| Compound | Space group | Theory | Result |
|---|---|---|---|
| tetragonal Ca1 Hf1 Pt2 | P4/mmm | r²SCAN | average atomic basin volume of calcium from Bader analysis 13.5 Å3; average atomic basin volume of hafnium from Bader analysis 12.4 Å3; average atomic basin volume of platinum from Bader analysis 27.1 Å3 |
| monoclinic Ac2 Ni1 O6 Sc1 | C2/m | r2SCAN+U | average atomic basin volume of nickel from Bader analysis 7.4 Å3; average atomic basin volume of scandium from Bader analysis 7.8 Å3; average atomic basin volume of actinium from Bader analysis 20.2 Å3; average atomic basin volume of oxygen from Bader analysis 12.2 Å3 |
| monoclinic Ca2 Mg1 O7 Si2 | P21/c | r²SCAN | average atomic basin volume of calcium from Bader analysis 12.2 Å3; average atomic basin volume of magnesium from Bader analysis 4.9 Å3; average atomic basin volume of silicon from Bader analysis 2.8 Å3; average atomic basin volume of oxygen from Bader analysis 16.1 Å3 |
| tetragonal Mg3 N4 Np1 | I4/mmm | r²SCAN | average atomic basin volume of magnesium from Bader analysis 4.9 Å3; average atomic basin volume of neptunium from Bader analysis 14.3 Å3; average atomic basin volume of nitrogen from Bader analysis 15.2 Å3 |
| tetragonal B2 Nb2 Ru5 Zn1 | P4/mbm | r²SCAN | average atomic basin volume of niobium from Bader analysis 12.7 Å3; average atomic basin volume of ruthenium from Bader analysis 15.4 Å3; average atomic basin volume of zinc from Bader analysis 11.0 Å3; average atomic basin volume of boron from Bader analysis 7.1 Å3 |
| monoclinic Ag1 Au1 P3 | C2/m | r²SCAN | average atomic basin volume of silver from Bader analysis 20.2 Å3; average atomic basin volume of gold from Bader analysis 23.7 Å3; average atomic basin volume of phosphorus from Bader analysis 17.9 Å3 |
| Na4AlCr3O8 | R-3m | r2SCAN+U | average atomic basin volume of sodium from Bader analysis 7.4 Å3; average atomic basin volume of aluminum from Bader analysis 3.3 Å3; average atomic basin volume of chromium from Bader analysis 7.8 Å3; average atomic basin volume of oxygen from Bader analysis 12.9 Å3 |
| tetragonal Al1 Ni12 Sn3 | P4/mmm | r²SCAN | average atomic basin volume of nickel from Bader analysis 12.1 Å3; average atomic basin volume of aluminum from Bader analysis 5.3 Å3; average atomic basin volume of tin from Bader analysis 14.6 Å3 |
| cubic Cr1 Rh3 S4 | P-43m | r²SCAN | average atomic basin volume of chromium from Bader analysis 9.2 Å3; average atomic basin volume of rhodium from Bader analysis 19.2 Å3; average atomic basin volume of sulfur from Bader analysis 23.4 Å3 |
| orthorhombic Fe1 Pt2 | Immm | r²SCAN | average atomic basin volume of iron from Bader analysis 9.8 Å3; average atomic basin volume of platinum from Bader analysis 16.8 Å3 |
| Ti5Rh4Ga | P4/mmm | r²SCAN | average atomic basin volume of titanium from Bader analysis 10.0 Å3; average atomic basin volume of rhodium from Bader analysis 20.2 Å3; average atomic basin volume of gallium from Bader analysis 18.4 Å3 |
| K2H2Po | C2/c | r2SCAN+rVV10 | average atomic basin volume of potassium from Bader analysis 25.0 Å3; average atomic basin volume of hydrogen from Bader analysis 10.9 Å3; average atomic basin volume of polonium from Bader analysis 70.8 Å3 |